Crystal; Symmetry; Functional; Result
Hg5Cd5Te2S8; P21; r2SCAN+rVV10; volume per atom 26.9 Å³ per atom
Tl2Cd3ZnO4(BO3)2; Pbam; HSE06; "theoretical direct gap E_g^dir 2.08 eV; bandgap calculated with spin–orbit coupling (SOC) 2.04 eV"